| Formula | System | Theory | Remark | Result |
|---|---|---|---|---|
| heavily Tl-doped Si3Ge (P-4m2) with 2.08% substitution on the Si sublattice (7.5×10²⁰ cm⁻³) | ordered (non-random) alloy, ordered array of neutral dopants, site adjacent to 2 Si and 2 Ge atoms, undoped-host r2SCAN cell, site point group C2v, SOC off | LAK on r2SCAN geometries | the same calculation in HSE06 missed its lab check; another form is close in energy, and other methods may prefer it | calculated change in the band gap on doping (between the host-like band edges) -0.172 eV |
| heavily Be-doped 4H-SiC (P6_3mc) with 2.78% substitution on the Si sublattice (1.3×10²¹ cm⁻³) | charge-neutral periodic doping, hexagonal site bonded to 4 carbon atoms, cell fixed to the undoped r2SCAN lattice, dopant site symmetry 3m, no spin-orbit interaction | TASK on r2SCAN geometries | the same calculation in HSE06 missed its lab check; another form is close in energy, and other methods may prefer it | calculated change in the band gap on doping (between the host-like band edges) -0.166 eV |
| 3C-SiC (F-43m) with Be on 6.25% of the Si sites (3.0×10²¹ cm⁻³) | periodic array of neutral dopants, at the undoped r2SCAN lattice, site symmetry -43m, no spin-orbit coupling | LAK on r2SCAN geometries | the same calculation in HSE06 missed its lab check; another form is close in energy, and other methods may prefer it | calculated change in the band gap on doping (between the host-like band edges) -0.043 eV |
| cubic SrTiO3 (Pm-3m) doped with Zr on 3.7% of the Ti sites (6.2×10²⁰ cm⁻³) | periodic dopants in the neutral charge state, lattice vectors of the r2SCAN-relaxed undoped host, spin-orbit effects omitted | TASK on r2SCAN geometries | the same calculation in HSE06 missed its lab check; forms that distort the whole host were lower | calculated change in the band gap on doping (between the host-like band edges) 0.037 eV |
| 2H-MoS2 (P63/mmc) with a substitutional O_S density of 7.7×10²⁰ cm⁻³ (2.08% of the S sublattice) | bulk layered host at its undoped r2SCAN+rVV10 lattice constants, regularly spaced neutral dopants, without spin-orbit effects | TASK on r2SCAN+rVV10 geometries | the same calculation in HSE06 missed its lab check; other states lie between the host-like edges; the band edge that is followed isn't the host's outermost in this method | calculated change in the band gap on doping (between the host-like band edges) 0.009 eV |
| F-43m InAs host with antimony incorporated at 3.12% of the arsenic lattice positions (5.6×10²⁰ cm⁻³) | neutral dopant repeated periodically, cell clamped at the dopant-free r2SCAN+rVV10 lattice, SO coupling ignored | LAK on r2SCAN geometries | the same calculation in HSE06 missed its lab check | calculated change in the band gap on doping (between the host-like band edges) 0.003 eV |
| Ge-substituted BP (F-43m, P-site dopant fraction 6.25%, dopant concentration 2.7×10²¹ cm⁻³) | periodic dopants in the neutral charge state, lattice vectors of the r2SCAN-relaxed undoped host, spin-orbit effects omitted | r²SCAN | the same calculation in HSE06 missed its lab check | calculated change in the band gap on doping (between the host-like band edges) -0.160 eV |
| 2H-MoTe2 (P63/mmc) with Os on 4.17% of the Mo sites (5.4×10²⁰ cm⁻³) | bulk layered crystal, periodic array of neutral dopants, at the undoped r2SCAN+rVV10 lattice, site symmetry mm2, no spin-orbit coupling | HSE06 on r2SCAN+rVV10 geometries | not checked against measurements; other states lie between the host-like edges | calculated change in the band gap on doping (between the host-like band edges) 0.068 eV; calculated gap between the doped cell's filled and empty bands (at the sampled k-points) 0.817 eV |
| heavily N-doped Si3Ge (P-4m2) with 1.04% substitution on the Si sublattice (3.8×10²⁰ cm⁻³) | ordered alloy, neutral dopants repeated periodically, site with 4 Si neighbors, r2SCAN lattice constants of the undoped host, site symmetry m (C_s), SOC neglected | TASK on r2SCAN geometries | not checked against measurements; another form is close in energy, and other methods may prefer it; other states lie between the host-like edges | calculated change in the band gap on doping (between the host-like band edges) 0.022 eV |
| β-Ga2O3 (C2/m) with Mn on 8.33% of the Ga sites (3.2×10²¹ cm⁻³) | periodic array of neutral dopants, site beside 6 O, at the undoped r2SCAN lattice, site symmetry m, no spin-orbit coupling | HSE06 on r2SCAN geometries | not checked against measurements; another form is close in energy, and other methods may prefer it; other states lie between the host-like edges | calculated change in the band gap on doping (between the host-like band edges) 0.211 eV; calculated gap between the doped cell's filled and empty bands (at the sampled k-points) 2.413 eV |
| AlAs (F-43m) with O on 6.25% of the As sites (1.4×10²¹ cm⁻³) | periodic array of neutral dopants, at the undoped r2SCAN lattice, site symmetry 3m, no spin-orbit coupling | HSE06 on r2SCAN geometries | not checked against measurements; other states lie between the host-like edges | calculated change in the band gap on doping (between the host-like band edges) 0.164 eV; calculated gap between the doped cell's filled and empty bands (at the sampled k-points) 0.295 eV |
| anatase TiO2 (I41/amd) with H on 1.56% of the O sites (9.1×10²⁰ cm⁻³) | periodic array of neutral dopants, at the undoped r2SCAN lattice, no spin-orbit coupling | LAK on r2SCAN geometries | the same calculation in HSE06 missed its lab check | calculated change in the band gap on doping (between the host-like band edges) 0.083 eV |
| 3C-SiC crystal (F-43m) with 1.5×10²¹ selenium atoms per cubic centimeter incorporated on 3.12% of its carbon sites | periodic dopants in the neutral charge state, lattice vectors of the r2SCAN-relaxed undoped host, spin-orbit effects omitted | HSE06 on r2SCAN geometries | this method missed its lab check | calculated change in the band gap on doping (between the host-like band edges) -0.173 eV |
| F-43m AlSb host with silicon incorporated at 3.12% of the antimony lattice positions (5.4×10²⁰ cm⁻³) | neutral dopant repeated periodically, cell clamped at the dopant-free r2SCAN+rVV10 lattice, SO coupling ignored | LAK on r2SCAN geometries | the same calculation in HSE06 missed its lab check | calculated change in the band gap on doping (between the host-like band edges) -0.024 eV |
| GaP (F-43m) with Si on 3.12% of the Ga sites (7.7×10²⁰ cm⁻³) | periodic array of neutral dopants, at the undoped r2SCAN lattice, no spin-orbit coupling | LAK on r2SCAN geometries | the same calculation in HSE06 missed its lab check | calculated change in the band gap on doping (between the host-like band edges) -0.058 eV |
| Fd-3m germanium host with cadmium impurities at 3.12% occupancy of the Ge site (1.4×10²¹ cm⁻³) | periodic arrangement of neutral dopant atoms, undoped bulk r2SCAN cell dimensions, without spin-orbit coupling, E_CBM evaluated at L | HSE06 on r2SCAN geometries | this method missed its lab check; the band edge that is followed isn't the host's outermost in this method | calculated change in the band gap on doping (between the host-like band edges) -0.333 eV |